Simulation summary

Q: What does r²SCAN give for Fe2CrAl (P4/mmm)?
A: The avg. Bader charge (Fe) is -0.86 e, the avg. Bader charge (Cr) is 0.39 e and the avg. Bader charge (Al) is 1.33 e.

Q: What does HSE give for (H3O)ClO4 (P2_1/c, #14)?
A: The calculated band-gap energy is 8.0 eV.

Task: estimate the r²SCAN+rVV10 result for C3H8ClNO2 (P2_12_12_1, #19).
Answer: energy above the ground-state hull 120 meV per atom, crystal binding energy relative to isolated atoms 4.16 eV atom⁻¹ and theoretical density 1.35 g cm⁻³

Q: What does r²SCAN give for Mg6RhPd2 (P-3m1)?
A: The avg. Bader charge (Mg) is 1.46 e, the avg. Bader charge (Rh) is -2.22 e and the avg. Bader charge (Pd) is -3.28 e.

Task: estimate the r²SCAN+rVV10 result for PrTbH2Cl4 (P-6m2, #187) (remark: 4f levels left out).
Answer: energy above the ground-state hull 15 meV per atom and theoretical density 4.44 g cm⁻³

Task: estimate the r²SCAN result for Sc2(SeO4)3 (P2_1/c, #14).
Answer: 46 component of the elastic stiffness tensor in Voigt notation -3.5 GPa

Task: estimate the r²SCAN result for U2CoC2H (Immm, #71).
Answer: magnitude of the spin contribution to the uranium magnetic moment in the presence of SOC 1.16 Bohr magnetons, magnitude of the spin contribution to the cobalt magnetic moment in the presence of SOC 0.99 Bohr magnetons and net spin moment with SOC 2.13 μB per formula unit

Task: estimate the r²SCAN result for EuPdSi3 (I4mm, #107).
Answer: ρλ figure of merit along the worst transport axis 22.5 ×10⁻¹⁶ Ω m²